Calculated properties

* wurtzite InP (P6₃mc), (10-10) surface plane, thickness t = 3.6 Å: r2SCAN ionization potential 5.4 eV [expt.: InP (phase not stated): ionisation energy = 5.69 eV (photothreshold)]
* In₄AlP₅ (I-4), (1 0 0) surface plane, thickness t = 9.3 Å: PBE+D3(BJ) ionization potential 4.4 eV
* Hf₃SeS₅, 2D sheet: LDA (remark: doubtful) ionization potential 6.9 eV
* InI (Cmcm), (0 1 0) surface plane, thickness t = 18.6 Å: r2SCAN ionization potential 4.9 eV
* InSbTe3 (R3m), sheet, 1 layer: PBE+D3(BJ) (remark: doubtful) ionization potential 4.8 eV
* Ge₃H, 2D sheet: LDA ionization potential 4.5 eV
* Sc₄AlInN₆ (Cmmm), (0 1 0) surface plane, thickness t = 20.2 Å: PBE ionization potential 3.8 eV
* Sc2O3 (R-3c), (0001) surface, 4.7 Å film: vdW-DF2 ionization potential 4.1 eV
* NbOBrI (C2), 2D sheet, 1-layer slab: HSE06 ionization potential 6.1 eV
* InS (P6₃/mmc), 2D sheet, 2L: HSE06@PBE ionization potential 6.6 eV
* TlGaSSe, neutral antisite Tl on the Ga sublattice (Tl_{Ga}) in a sheet, 36-site supercell: SCAN (remark: doubtful) ionization potential 5.7 eV
* Al4PAs2Sb (P3m1), (11-20) surface, 6.1 Å film: PBE ionization potential 5.2 eV